First-principles data

r2SCAN run on α-BaSn(PO4)2 finished: B_0 = 68 GPa
RPBE run on (1 0 1) Mn2Co2GeSi surface (P21/m) finished: RPBE E_ads(CO, molecular) = -1.89 eV